Simulation summary

[r2SCAN meta-GGA] Mg2 Pd6 Pt1 (space group P42/mnm) (remark: metallic, and in good metals electrons carry most of the heat): B/G = 2.87, longitudinal wave speed c_L = 4.62 km/s, transverse sound velocity = 2.25 km/s, average sound velocity = 2.53 km/s, Debye temperature θ_D = 304 K, minimum lattice contribution to the thermal conductivity = 0.83 W/(m K)
[r2SCAN meta-GGA] Hf1 Mn2 Nb1 (space group I4/mmm) (remark: metallic, and in good metals electrons carry most of the heat): B/G = 1.67, longitudinal wave speed c_L = 4.75 km/s, transverse sound velocity = 2.74 km/s, average sound velocity = 3.05 km/s, Debye temperature θ_D = 353 K, minimum lattice contribution to the thermal conductivity = 0.86 W/(m K)
[r2SCAN meta-GGA] Al3 Dy1 (space group R-3m) (remark: metallic, and in good metals electrons carry most of the heat): B/G = 1.37, longitudinal wave speed c_L = 5.43 km/s, transverse sound velocity = 3.30 km/s, average sound velocity = 3.64 km/s, Debye temperature θ_D = 405 K, minimum lattice contribution to the thermal conductivity = 0.93 W/(m K)
[r2SCAN meta-GGA] Au1 P2 Pt1 Sr2 (space group P-6m2) (remark: metallic, and in good metals electrons carry most of the heat): B/G = 1.98, longitudinal wave speed c_L = 4.20 km/s, transverse sound velocity = 2.31 km/s, average sound velocity = 2.57 km/s, Debye temperature θ_D = 271 K, minimum lattice contribution to the thermal conductivity = 0.61 W/(m K)